DFT results

| crystal | symmetry | functional | remark | energy relative to the F222 order [meV/atom] |
|---|---|---|---|---|
| TiNiAl₄ | P2/c, no. 13 | HSE12 | doubtful: it includes the strain energy of another functional's geometry | -64.53 |